G0W0@ωB97X-D3(BJ)//ωB97X-D3(BJ) run on gaseous ScF2, name: scandium difluoride (remark: not checked against measurements) finished: IE of occupied level 7, numbered from the top with degenerate levels merged = 40.1 eV, IE of occupied level 9, numbered from the top with degenerate levels merged = 40.6 eV